Calculated properties

| formula | symmetry | case | method | remark | result |
|---|---|---|---|---|---|
| thermal ALD of CuAl on Al/Cu-terminated η2-CuAl(001) (axes b < c < a) from [Cu(Me-amd)]2, then AlH3(N(CH3)3) | - | doses: 10 Pa for 2 s then 100 Pa for 10 s, with 5 s purges, Me-amd: N,N'-dimethylacetamidinate | a mean-field microkinetic model on r2SCAN+rVV10//rev-vdW-DF2 (worse than guessing on published processes) | this model missed its lab check; growth from the precursor alone may be false; the precursor already loosens a ligand as it lands; the model has no sink for the precursor's carbon, so any that stays limits growth; the cycles deposit an excess of the co-reactant's metal, off the film's composition, with solid AlN favoured; the amount may depend on the film's assumed reach; the co-reactant alone keeps depositing its own metal | net Al gain per ALD cycle at a substrate temperature of 400 °C 3.2e+06 atoms/nm²; net Cu gain per ALD cycle at a substrate temperature of 400 °C 16 atoms/nm² |
| hydroxylated monoclinic HfO2(-111), with 2.3 terminal OH and 2.3 bridging OH per nm² | - | Br atom (in Br2HHfO; bonded to Hf, and to Hf of the surface) of the adsorbed product of the step O-HfBr3* + H2O → O-HfBr2(OH)* + HBr (earlier: HfBr4 binds at O-H and loses Br as HBr), coverage 0.76 per nm² | PBEsol ΔSCF on r2SCAN+rVV10 geometries | its lab check passed, but had no case like this; the product may have lower forms | E_B(Br 3d5/2) (adsorbate-free surface E_vac = 0, calibrated to one experimental line) 73.93 eV |
| ordered Hf0.5Zr0.5O2 | Pc, monoclinic | (F_{O} + Al_{Hf}) complex, polar orthorhombic phase, Hf and Zr in alternate (001) planes, charge -1, spin 1/2, on the O site with 2 Hf and 1 Zr at a mean 2.11 Å, about C1 symmetry, nucleus: Zr with 6 O at 2.05 to 2.25 Å and 1 F at 2.56 Å, with the most spin | PBEsol on HSE06 geometries | hardly checked against measurements for such a metal; the orbital term is left out, and may be large; the isotropic part lacks core polarization | ⁹¹Zr anisotropic hyperfine coupling constant b (A∥ = a + 2b) -14.0 MHz |
| the gas-phase oxidative addition Rh(CH2CHCH2)(CO) + SiH2Cl2 → Rh(CH2CHCH2)(SiH2Cl)Cl(CO) | - | - | PW6B95-D3(BJ)//ωB97X-D3(BJ) | the same calculation in ωB97M-V missed its lab check on transition metals' reaction enthalpies; an atom bridges the metal and another atom in the product | ΔH_rxn at 298 K -101.6 kJ/mol |
| Pt(CH2CHCH2)2* → Pt(CH2CHCH2)(CH2CHCH)* + H* step on PtSi(011) with Si termination, axes b < a < c, and 5.7 I per nm² preadsorbed | - | A = 1.58 nm² | harmonic transition-state theory on RPBE//rev-vdW-DF2 | only an estimate, as no saddle converged; may be too fast, as any rise to the separated fragments isn't counted | common logarithm of the reaction probability per surface collision from the gas phase at 300 °C, layer blocking not included -37.4 |
| OsSi | Pm-3m | free-standing 3.09 nm thick (100) film, 21 atomic layers, both faces Si-terminated, 300 K, current along [011] | PBEsol + non-self-consistent spin-orbit coupling on rescaled r2SCAN geometries | not checked against measurements; functionals differ widely on its moments; run without spin, though it may be magnetic | ballistic conductance per unit width 17.1 G₀/nm; ballistic electrical conductance divided by cross-section area 0.430 ×10¹⁵ S/m²; per-area ballistic conductance ratio (G/A)/(G/A)_bulk 1.26; σ/σ_bulk (same constant τ) 0.807 |
| bare anatase TiO2(101) | - | C atom (bonded to O, and to Ti of the surface) of intact adsorbed CO, coverage 0.86 per nm² | r2SCAN on r2SCAN+rVV10 geometries | - | C Bader charge (ground state) 1.14 e |
| a-InGaO (In:Ga = 1:5) | - | O atom (neighbours Ga at 1.87 Å (which has 5 O), Ga at 1.97 Å (4 O), In at 2.03 Å (6 O); 3.56 Å from the defect) at an O vacancy (charge 0; the missing O was bonded to 4 Ga; nearest metals Ga at 1.9 Å, Ga at 1.9 Å, Ga at 2.4 Å, Ga at 2.8 Å and Ga at 3.1 Å) | r2SCAN with half a core hole | such values missed their lab check; a learned potential made the glass; includes a lasting rearrangement of the glass | shift in the O K-edge absorption threshold with respect to the same atom without the defect -1.27 eV; ΔE_centroid (O K-edge XAS, relative to the same atom without the defect) 0.06 eV |